Computed values

Compound; Symmetry; Case; Theory; Result
Ti5VC2N4; Cm; W_Ti (site 4 of 5), substituted fraction x = 1/15; r²SCAN; "a-axis lattice constant 9.958 angstrom; b 3.006 angstrom; lattice parameter c 8.475 angstrom; average nearest-neighbor distance at the 6-coordinate dopant site 2.129 angstrom; ΔV_atom/V_atom 0.338 %"
FeRhNi6; P-6m2; -; r²SCAN; "a-axis lattice constant 5.033 angstrom; lattice parameter c 4.087 angstrom"
MgMo3S4; P-1; Sb_S (site 3 of 4), substituted fraction x = 1/16; r²SCAN; "a-axis lattice constant 6.609 angstrom; b 6.624 angstrom; lattice parameter c 6.801 angstrom; average nearest-neighbor distance at the 6-coordinate dopant site 2.804 angstrom; ΔV_atom/V_atom 2.113 %"
NiSeS; P213; -; r²SCAN; a-axis lattice constant 5.764 angstrom